carbon, 2D sheet by LDA → work function φ 4.54 eV
wolfram(110), film 6.8 angstroms in thickness by PBE → work function φ 4.83 eV [experiment: work function 5.15 eV (bcc, single crystal, (110) face, contact potential difference)]
ZrVNi4(100) (C2/m), film 7.8 angstroms in thickness by LDA → work function φ 4.94 eV
SnGe4C(11-20) (P3m1), film 5.8 angstroms in thickness by PBEsol → work function φ 4.29 eV
D022 titanium trialuminide(100), film 7.6 angstroms in thickness by PBE → work function φ 4.35 eV
TaNb2C3(001) (I4/mmm), film 20.2 angstroms in thickness by r2SCAN → work function φ 3.57 eV
CoCuAl2 (Cmmm), (010) surface, 14.0 Å film by PBE → work function φ 4.39 eV
HfSnS4, Cl substitutional on S (ClS) (next to 2 Hf and 1 Sn) in a sheet, 12.5% Cl-doped by PBE → work function φ 5.37 eV
NbW2S3Se3, neutral missing Se atom (VSe) (next to 3 W) in a sheet, 27 atoms/cell by RPBE (remark: doubtful) → work function φ 5.36 eV
Pt3Au (Pm-3m), (111) surface, 4.6 Å film by PBEsol → work function φ 5.87 eV
monoclinic Cr3Se4(110), film 10.5 angstroms in thickness by RPBE → work function φ 4.82 eV
Ta3Ge4Si2(001) (C2), film 6.7 angstroms in thickness by MS2 → work function φ 4.35 eV
ScRu, (110) film, about 9 Å thick, with Ti for the outermost Sc by r2SCAN → work function φ 4.37 eV
CoNi(001) (Fd-3m), film 6.9 angstroms in thickness by r2SCAN → work function φ 4.67 eV
fcc hafnium metal(110), film 14.0 angstroms in thickness by optB86b-vdW → work function φ 3.52 eV [experiment: Hf (P63/mmc): work function 3.53 eV (thermal work function, thermionic)]
Ag2Al3, slab cut parallel to the (001) plane, ~10 Å thick, indexed on the ordered crystal's axes by PBE → work function φ 4.15 eV